First-principles data

compound, symmetry, system, functional, largest spin moment on one atom [μB]
tetragonal VO2 (vanadium dioxide), I4/m, -, HSEsol, 0.818
NaEuHfWO6, F-43m, -, DFT (r2SCAN), 6.522
orthorhombic SnMn2S4, Cmmm, -, WC, 4.248
monoclinic Cr5Ti3Li4O16, Cm, -, DFT (r2SCAN), 2.910
tetragonal AlFe2Ru4B2, P4/mmm, -, DFT (PBE), 2.830
VZr2Se6, -, free-standing 2D crystal, hybrid DFT (HSE06), 1.582
monoclinic Sn3NiCsO8, Cm, -, PBE+U, 1.500
orthorhombic Tl4NiBa, Pmma, -, DFT (PBE), 0.000